Q: What does r2SCAN meta-GGA give for scandium aluminate (space group R3m)?
A: The conduction-band effective mass is 1.61 m₀.

Task: estimate the optB86b-vdW result for a nanosheet of ordered Sn0.5Ge0.5Bi2Te4 (uniaxial strain ε_yy = +1%, y in-plane and ⊥ shortest lattice vector) (remark: doubtful).
Answer: electron affinity χ 5.05 eV

Task: estimate the DFT (PBE) result for CuAu-ordered Al0.5Ga0.5N.
Answer: mass density 4.625 g/cm³, nearest-neighbor distance averaged over all atoms 1.923 angstrom, unit-cell edge length a 3.168 angstrom, lattice parameter c 4.462 angstrom and mean Al-site bond distance (CN = 4) 1.907 angstrom

Q: What does GLLB-SC give for a nanosheet of HfPtSSe3?
A: The conduction-band effective mass is 0.45 m₀.